First-principles data

compound & symmetry & case & method & remark & formation energy from the elements [eV atom⁻¹] \\
\hline
monoclinic RbBaBO₃ & C2/m, monoclinic & - & r2SCAN meta-GGA & - & -2.62 \\
hexagonal TiZnGe & P6̄m2, hexagonal & - & MS2 & - & -0.27 \\
W2IrRh & Cmmm & - & r2SCAN meta-GGA & - & -0.23 \\
monoclinic Hg₅S₂SeTe₂ & C2/m, monoclinic & - & r2SCAN meta-GGA & - & -0.08 \\
orthorhombic ZrTa₂C₃ & Immm, orthorhombic & - & SevenNet-0 (machine-learned potential) & - & -0.76 \\
NbMoNi4Si6 & Pm & - & DFT (PBEsol) & doubtful: it relaxed to a cell whose proportions differ from the given one's by over 8% & -0.38 \\
rhombohedral Be₂Cd₃Se₅ & R3m, rhombohedral & - & DFT (PBEsol) & - & -0.55 \\
monoclinic BaAg₂SiS₃Se & Cm, monoclinic & - & SevenNet-0 (machine-learned potential) & - & -0.89 \\
orthorhombic RbPSe₃ & Immm, orthorhombic & - & HSE06 hybrid DFT & - & -0.60 \\
trigonal Bi₄S₃OCl₄ & P3m1, trigonal & - & DFT-LDA & doubtful: it includes the strain energy of another functional's geometry & -0.84 \\
orthorhombic GaAlAsN & Pmc2₁, orthorhombic & - & r2SCAN meta-GGA & - & -0.58 \\
tetragonal ordered AlSb₀.₅As₀.₅ & P4̄m2, tetragonal & 1 + 1 superlattice & PBEsol+D3(BJ) & doubtful: it includes the strain energy of another functional's geometry & -0.16 \\